Simulation summary

r2SCAN run on monoclinic Sr3Au2Ga4 (C2/m), 197Au Mössbauer resonance finished: quadrupolar splitting for Au = 4.13 mm/s, gold electric field gradient (V_zz) = 38.2 ×10²¹ V/m², η of the EFG at Au = 0.35
r2SCAN run on orthorhombic Y2Rh3Ir2B4 (Fmmm), 193Ir Mössbauer resonance finished: quadrupolar splitting for Ir = -2.23 mm/s, iridium electric field gradient (V_zz) = -12.7 ×10²¹ V/m², η of the EFG at Ir = 0.95
HSE06 run on Cs2NaPa3S8 (R3m) finished: computed min. direct gap = 0.28 eV
r2SCAN with HSE06 band edges run on UO3 (Pm-3m), W on U's site (remark: further charges may be stable; The perfect crystal gains by a distortion that a defect or a carrier set off in another calculation, so it is probably unstable at 0 K, and these numbers are for the undistorted form) finished: ZPL energy for electron capture by the +1 charge state = 1.99 eV, emission maximum assuming radiative electron capture by a center of charge +1 = 1.47 eV
r2SCAN run on orthorhombic barium metagermanate (P2_12_12_1) finished: direction-averaged coefficient of linear thermal expansion (CLTE) at 300 K = 13.4 ppm/K, mean CLTE, 300 K to 1000 K = 14.3 ppm/K, coefficient of thermal expansion at 300 K in the full quasiharmonic approximation = 14.4 ppm/K, Grüneisen parameter γ at 300 K = 1.14, (∂P/∂T)_V at 300 K = 2.2 MPa/K, zero-point lattice expansion ΔV/V = 0.62 % of volume
r2SCAN + spin-orbit coupling run on FeNiPt (Amm2) finished: MAE density = 0.38 MJ/m³, MAE = 0.046 meV per magnetic atom, anisotropy field = 0.74 T
HSE06 + spin-orbit coupling run on tetragonal bismuth(V) fluoride (I4/m), p-type transport (remark: The holes are so heavy that they may hop rather than move in bands, which the calculation assumes) finished: Seebeck coefficient (1e+18 cm⁻³ doping, 300 K) = 846 μV K⁻¹, Seebeck coefficient (1e+19 cm⁻³ doping, 300 K) = 647 μV K⁻¹, Seebeck coefficient (1e+20 cm⁻³ doping, 300 K) = 449 μV K⁻¹, Seebeck coefficient (1e+21 cm⁻³ doping, 300 K) = 251 μV K⁻¹
r2SCAN run on orthorhombic Sr3Ir2In3 (Cmcm) finished: iridium electric field gradient (V_zz) = -10.5 ×10²¹ V/m², η of the EFG at Ir = 0.23, modulus of the iridium nuclear quadrupole coupling e²Qq/h = 207 MHz, highest ν_NQR(Ir) = 104 MHz
r2SCAN run on monoclinic VNi6Ir2 (C2/m) finished: iridium electric field gradient (V_zz) = -9.40 ×10²¹ V/m², η of the EFG at Ir = 0.33
r2SCAN with HSE06 band edges run on trigonal caesium nitrite (P3_121), Ba(Cs) center (remark: further charges may be stable) finished: classical energy barrier for hole capture by multiphonon emission at charge 0 = 0.22 eV
HSE06 run on rhombohedral lanthanum aluminium oxide, N(O)-H(i) associate finished: E_b (> 0 is attractive) for Fermi level at the valence band maximum = -0.46 eV, E_b (> 0 is attractive) for Fermi level in the middle of the gap = 1.56 eV, E_b (> 0 is attractive) for Fermi level at the conduction band minimum = -0.09 eV
r2SCAN run on ScIrSi (Pnma) finished: iridium electric field gradient (V_zz) = -16.4 ×10²¹ V/m², η of the EFG at Ir = 0.54
HSE06 run on trigonal Ba3BiHf2O9 (P-3m1) finished: computed min. direct gap = 1.30 eV, computed band-gap energy (incl. SOC) = 1.27 eV
r2SCAN+rVV10 with HSE06 band edges run on R-3m GeSb2Te4(0001)/I4_1/a CaMoO4(001) (remark: this method missed its lab check) finished: ΔE_c (GeSb2Te4 relative to CaMoO4) = -1.09 eV
r2SCAN run on CeAgCd2 (Fm-3m) finished: cerium 5d occupation number per atom = 3.2, E_F-referenced center of mass of the occupied Ce 5d partial DOS = -1.65 eV, cerium 4f occupation number per atom = 1.2, E_F-referenced center of mass of the occupied Ce 4f partial DOS = -0.40 eV, silver 4d occupation number per atom = 9.8, E_F-referenced center of mass of the occupied Ag 4d partial DOS = -4.49 eV
r2SCAN run on tetragonal Cu2AlBS4 (I-4) finished: polaron-renormalised hole mass = 1.6 m_0
r2SCAN+rVV10 shifted to the HSE06 gap run on orthorhombic RbNp2Cl7 (Cmmm) finished: absorption threshold for vertical transitions at α = 10 μm⁻¹ = 4.76 eV
r2SCAN + spin-orbit coupling run on tetragonal Pd8Ag (I4/mmm) finished: MAE density = 0.59 MJ/m³, MAE = 0.063 meV per magnetic atom
r2SCAN run on a-Ti0.9Y0.1O1.95 deposited on SiGe3 (remark: a learned potential made the glass; this method failed its lab check) finished: density of the dielectric = 3.487 g/cm³, gate dielectric optical permittivity ε_opt = 4.427
r2SCAN run on Na4Sc3RuO8 (R-3m) finished: mean Bader basin volume V_Bader of Na = 7.7 Å³, mean Bader basin volume V_Bader of Sc = 8.3 Å³, mean Bader basin volume V_Bader of Ru = 12.8 Å³, mean Bader basin volume V_Bader of O = 14.2 Å³
HSE06 run on YSc5N6 (C2/m), Sc vacancy, site 4g at 0 0.33 0 finished: (3+/3−) thermodynamic transition level above the valence band edge = 0.31 eV, (3+/3−) thermodynamic transition level below the conduction band edge = 0.65 eV
r2SCAN with hybrid band edges run on a-YO0.91N0.39 deposited on 4H-SiC (remark: a learned potential made the glass; this method missed its lab check) finished: ΔE_v (hole barrier) = 0.566 eV
r2SCAN with HSE06 band edges run on orthorhombic potassium triniobate (Cmcm), v(O) center, site (0, 0.3, 0.59), multiplicity 8, Wyckoff letter f (remark: further charges may be stable) finished: (2+/+) thermodynamic transition level above the valence band edge = 3.88 eV, (2+/+) thermodynamic transition level below the conduction band edge = 0.24 eV, (+/0) thermodynamic transition level above the valence band edge = 3.92 eV, (+/0) thermodynamic transition level below the conduction band edge = 0.20 eV
r2SCAN run on cubic Cr2MnAl (F-43m) finished: computed band gap E_g = 0.00 eV
r2SCAN with HSE06 band edges run on Cd2BeO3 (Cmc21), interstitial Be, in the growth that favours it most (remark: further charges may be stable) finished: E_form at the VBM (q = +1) = 0.32 eV
r2SCAN+rVV10 with HSE06 band edges run on orthorhombic SrIn2Se4 (Fddd), In(Se) center, Wyckoff position 32h (0.02, 0.25, 0.59), at the chemical potential limit most favourable to the defect finished: E_form at the VBM (q = +1) = 0.39 eV
r2SCAN with HSE06 band edges run on KTP-type KSnO(PO4), Sb(Sn) center, Wyckoff position 4a at (0.25, 0.75, 0.8), chemical potentials most favourable to the defect finished: E_form at the VBM (q = 0) = 1.29 eV
r2SCAN run on monoclinic K2Mn2O3 (P2_1/c) finished: θ_CW = -745 K
r2SCAN with HSE06 band edges run on film of Tm on Ga2AsSb(001) (remark: this method failed a lab check: a barrier's change between two contacts on one III–V crystal; this method failed a lab check: a barrier's change between two nitrides or other such compounds on Si or Ge; 4f levels left out) finished: electron barrier height = -0.17 eV, hole barrier height = 0.58 eV
r2SCAN run on Ir2SnSi (Pmmn) finished: iridium electric field gradient (V_zz) = -21.3 ×10²¹ V/m², η of the EFG at Ir = 0.51, modulus of the iridium nuclear quadrupole coupling e²Qq/h = 421 MHz, highest ν_NQR(Ir) = 219 MHz
r2SCAN + spin-orbit coupling run on tetragonal TiFeRh6 (P4/mmm) finished: MAE density = 0.060 MJ/m³, MAE = 0.041 meV per magnetic atom
r2SCAN with HSE06 band edges run on La4Si2O7S3 (I41/amd), Zr on La's site, site 16h at 0 0.01 0.34 (remark: further charges may be stable) finished: (−/3−) thermodynamic transition level above the valence band edge = 3.71 eV, (−/3−) thermodynamic transition level below the conduction band edge = 0.03 eV